First-principles data

## a-In–Ga–Zn–O with cation ratio In:Ga:Zn = 2:1:2, O atom (bonded to 1 In and 2 Zn; 3.54 Å from the defect) at an O vacancy holding two H (charge +2; as one H on metal and a hydroxyl; the missing O was bonded to 2 In and 2 Zn; nearest metals In at 2.2 Å, In at 2.6 Å, Zn at 2.7 Å, Zn at 3.0 Å and In at 3.8 Å)
r2SCAN results
remark: not checked against measurements; a learned potential made the glass; the structure isn't a minimum in HSE06; without the cell's charged background, about 0.2 eV higher per unit of positive charge; with the core hole its sign may differ
O 1s binding energy shift in the initial-state approximation, relative to the O mean in the pristine film: -0.19 eV
initial-state O 1s core-level shift (CLS) from the same atom's binding energy in the pristine structure: -0.09 eV

## substrate-free HfO$_2$ film with a thickness of 6 cation layers, cut parallel to the (100) plane of the polar Pca21 crystal, polar axis ∥ c, double-sided H$_2$O adsorption at 2 per 25 Å² per face
r2SCAN+rVV10 results
remark: not checked against measurements
deviation of the cation interplanar spacing d_1,2 from its bulk value (planes indexed from the surface, averaged over the two film surfaces): 0.8 %
deviation of the cation interplanar spacing d_2,3 from its bulk value (planes indexed from the surface, averaged over the two film surfaces): 0.1 %
deviation of the cation interplanar spacing d_3,4 from its bulk value (planes indexed from the surface, averaged over the two film surfaces): 0.1 %

## gas-phase reaction Si(NEt2)4 + H2S → Si(NEt2)3(SH) + HNEt2
PBE0-D3(BJ) results
magnitude of the imaginary vibrational frequency at the first-order saddle point: 106 cm⁻¹
r‡(S···H), breaking: 2.203 angstrom
r‡(Si···N), breaking: 2.043 angstrom
R$_{TS}$(N-H) for bond formation: 1.027 angstrom
R$_{TS}$(Si-S) for bond formation: 2.660 angstrom

## gaseous NHEt, name: ethylaminyl radical
B2GP-PLYP-D3(BJ)//ωB97X-D3(BJ) results
remark: not checked against measurements
vertical IE: 10.28 eV
adiabatic IE with rearrangement upon ionization: 5.31 eV
electron affinity (vertical): 0.36 eV
vertical detachment energy of the anion: 0.56 eV

## Ni5Al3 [Cmmm], averaged over orientations, single crystal with fully diffuse surfaces, with the a axis shorter than b
RPBE + a Boltzmann size-effect model results
remark: not checked against measurements; its bulk resistivity comes from a calculation that missed its lab check
ρ$_{film}$ (5 nm, 295 K): 28.7 μΩ cm
ρ$_{film}$ (10 nm, 295 K): 22.2 μΩ cm
ρ$_{film}$ (20 nm, 295 K): 18.7 μΩ cm
ρ$_{film}$ (50 nm, 295 K): 16.7 μΩ cm

## amorphous indium-zinc oxide (1:1 In:Zn), O atom (bonded to 2 In and 1 Zn; 3.03 Å from the defect) at interstitial H (charge -1; as H on metal; nearest metals In at 1.8 Å, Zn at 2.3 Å, Zn at 2.6 Å, Zn at 2.7 Å and In at 3.2 Å)
r2SCAN results
remark: not checked against measurements; a learned potential made the glass; usually not the lowest form at this charge; without the cell's charged background, about 0.2 eV higher per unit of positive charge; with the core hole its sign may differ
O 1s binding energy shift in the initial-state approximation, relative to the O mean in the pristine film: -0.29 eV
initial-state O 1s core-level shift (CLS) from the same atom's binding energy in the pristine structure: 0.06 eV

## wurtzite BeO [P63mc], vacancy of O, in its lowest form at each charge
DD-r2SCAN results
remark: not checked against measurements
lowest eigenvalue of the elastic dipole tensor in charge state +1, with the Fermi level at the VBM (positive for lattice expansion): 0.5 eV
intermediate principal value of the elastic dipole tensor (positive = expansive) for charge state +1, Fermi level at the VBM: 0.5 eV
highest principal component of the elastic dipole tensor, P$_{max}$ (charge state +1, Fermi level at the valence band maximum, positive for expansion of the host): 6.3 eV

## gaseous TaH3⁻, quartet, anion of: tantalum trihydride
PBE0-D3(BJ)//ωB97X-D3(BJ) results
remark: the doublet is spin-contaminated, so the true gap may differ much
doublet–quartet electronic energy gap (E$_D$ − E$_Q$): 0.47 eV

## gas-phase dissociation nPrCHO → CH3CH2CH2CO + H, parent molecule: butanal
CCSD(T)//ωB97X-D3(BJ) results
remark: not checked against measurements
bond dissociation energy (BDE) at 0 K: 3.77 eV

## InGaZnO$_4$ in the amorphous state, O atom (bonded to 2 In, 1 Ga and 1 Zn at 1.91 to 2.60 Å), quenched structure 7, no defects
r2SCAN with semicore states results
remark: such values missed their lab check; a learned potential made the glass
¹⁷O QCC (C_Q): -1.94 MHz

## MoCl$_5$ on Si-terminated tetragonal MoSi$_2$(112)
rev-vdW-DF2 results
remark: this method missed its lab check; some starts fell apart, so it may be short-lived
E$_{ads}$ (negative if bound): -3.49 eV
formation energy referenced to solid Mo and gas-phase HCl and H$_2$: -4.16 eV

## fifth transition state in the aqueous oxidation of the Ge-H bond of GeF3-H by HO2⁻, 3 further explicit waters, etchant at 1 mol/L, multistep oxidation; at this point: H-O forms, Ge-H breaks and O-O breaks
ωB97M-V/SMD//B3LYP-D4 results
remark: probably too high, as this functional overestimates saddles with a long O-O bond
WBI(Ge–H_leaving): 0.58
intrinsic atomic orbital partial charge on the central germanium atom: 1.60 e
intrinsic atomic orbital (IAO) charge of the departing hydrogen: -0.10 e

## amorphous indium-gallium oxide (3:1 In:Ga), In atom (bonded to 5 O; to 6 O without the defect; 3.80 Å from the defect) at an O vacancy holding two H (charge +2; as one H on metal and a hydroxyl; the missing O was bonded to 1 In and 2 Ga; nearest metals In at 1.8 Å, Ga at 1.8 Å, Ga at 2.7 Å, Ga at 2.9 Å and Ga at 3.5 Å)
LAK on r2SCAN geometries results
remark: such values missed their lab check, which had only other elements; a learned potential made the glass
quadrupole coupling constant C_Q of ¹¹⁵In: 344 MHz

## scandium-doped wurtzite GaN (41.7% of cation sites), (0001) epitaxial film, biaxial strain of -1%, alloy modelled by one Ga$_{28}$Sc$_{20}$N$_{48}$ SQS, spatially uniform P reversal passing through hexagonal BN-like layers
r2SCAN+rVV10 results
half the switched polarization along c: 117.1 μC cm⁻²
mean anion displacement relative to the cations: 1.211 angstrom
effective charge per anion over the polarisation reversal path: -2.99 e

## thermal ALD of Ru on Ru(0001) from Ru(CH2CHCHCH2)(PhEt), then CH3OH, doses: 10 Pa for 2 s then 100 Pa for 10 s, with 5 s purges, PhEt: ethylbenzene
a mean-field microkinetic model on optB88-vdW//rev-vdW-DF2 (worse than guessing on published processes) results
remark: this model missed its lab check; the precursor already loosens a ligand as it lands; the model has no sink for the precursor's carbon, so any that stays limits growth; no growth of Ru, with solid C favoured; that may be false, as this functional puts deposition too far uphill
net Ru growth per cycle at 100 °C: 0.00 atoms/nm²
net Ru growth per cycle at 200 °C: 0.00 atoms/nm²
net Ru growth per cycle at 400 °C: 0.00 atoms/nm²

## alpha-aluminium oxide, Rh-on-Al substitution (RhAl), total spin moment of 1 μB in the +1 charge state and 0 μB in the 0 charge state
HISS results
remark: such values missed their lab check
energy released on relaxing charge state +1 from the equilibrium geometry of charge state 0 to its own: 1.00 eV
Huang-Rhys parameter for charge state +1, from the relaxed geometry of charge state 0: 11
energy of the effective phonon mode at charge +1, 1D configuration coordinate for the +1/0 transition: 85 meV
energy released on relaxing charge state 0 from the equilibrium geometry of charge state +1 to its own: 1.02 eV
Huang-Rhys parameter for charge state 0, from the relaxed geometry of charge state +1: 11
energy of the effective phonon mode at charge 0, 1D configuration coordinate for the +1/0 transition: 86 meV

## gaseous WF(OH), name: fluoro(hydroxo)tungsten
PBE0-D3(BJ)//ωB97X-D3(BJ) results
remark: not checked against measurements; a ground state's spin is unsure
vertical IE: 7.54 eV
AIE: 7.47 eV
electron affinity (vertical): 0.60 eV
adiabatic electron affinity EA_ad: 0.82 eV

## ZrO$_2$:Sn (polar orthorhombic, Pca2_1) with Sn on 6.25% of cation sites and 3.12% of O sites vacant, the vacancies uncompensated, stress-free, one Zr$_{30}$Sn$_2$O$_{62}$ SQS, monodomain, 1 = long axis, 3 = polarization direction with fluorite as the nonpolar reference
LDA results
remark: not checked against measurements
stiffness matrix element C44: 78 GPa
stiffness matrix element C55: 84 GPa
stiffness matrix element C66: 108 GPa

## Si dangling bond with one back bond each to Ge, O and Si near the SiO$_2$/Si$_{0.5}$Ge$_{0.5}$(001) interface (Si$_{0.5}$Ge$_{0.5}$ strained to Si), 0.7 Å into the Si0.5Ge0.5 from interface 2, total charge +1, reaction: Si-H → bare Si + H in a nearby bond
r2SCAN results
remark: one path at one site in one model; the products have a lower arrangement; the same calculation in HSE06 missed its lab check
energy of the final state relative to the neutral passivated site alone and a hole at the valence edge of Si0.5Ge0.5: 2.61 eV

## Cl⁻ formation from gaseous PHCl$_2$ by electron-induced ion-pair dissociation, leaving PHCl⁺
CCSD(T)//ωB97X-D3(BJ) results
remark: not checked against measurements
thermodynamic energy threshold E$_{thr}$ at 0 K: 8.80 eV

## addition MoO$_2$F$_2$(g) + CH$_3$OH(g) → MoO(CH$_3$O)(OH)F$_2$(g)
ωB97M-V//ωB97X-D3(BJ) results
Eckart tunneling correction factor for the highest transition state at 100 °C: 4.8
Eckart tunneling correction factor for the highest transition state at 200 °C: 2.5
Eckart tunneling correction factor for the highest transition state at 300 °C: 1.8
Eckart tunneling correction factor for the highest transition state at 400 °C: 1.6

## the gas-phase reaction BeCl2 → BeCl + Cl
ωB97M-V//PBE0-D3(BJ) results
remark: not checked against measurements
bond dissociation enthalpy at 298 K: 551.4 kJ mol⁻¹
reaction Gibbs free energy at 298 K and 1 bar: 512 kJ mol⁻¹
reaction Gibbs free energy at 500 K and 1 bar: 485 kJ mol⁻¹
reaction Gibbs free energy at 700 K and 1 bar: 459 kJ mol⁻¹

## amorphous gallium-zinc oxide (1:1 Ga:Zn), O atom (bonded to 2 Ga and 2 Zn; 3.28 Å from the defect) at interstitial H (charge -1; as a hydroxyl; nearest metals Ga at 2.4 Å, Ga at 2.5 Å, Zn at 2.5 Å, Ga at 2.7 Å and Ga at 2.9 Å)
LAK on r2SCAN geometries results
remark: such values missed their lab check; a learned potential made the glass; metals trap two of the electrons, and in HSE06 such forms are almost never as stable as charge +1; includes a lasting rearrangement of the glass
¹⁷O QCC (C_Q): 4.48 MHz

## tetragonal (P42/nmc) Hf$_{0.5}$Zr$_{0.5}$O$_2$:Sr with Sr at a cation-site fraction of 3.12% and compensating V_O at an O-site fraction of 1.56%, ε$_{xx}$ = ε$_{yy}$ = -1% referred to the polar phase's (001) plane, this phase's own lowest-energy orientation, one SQS realization, Zr$_{16}$Hf$_{15}$SrO$_{63}$
PBEsol results
remark: not checked against measurements
shortest cell edge in the pseudocubic setting: 4.990 angstrom
b$_{pc}$ (a$_{pc}$ ≤ b$_{pc}$ ≤ c$_{pc}$): 5.098 angstrom
longest pseudocubic lattice constant: 5.200 angstrom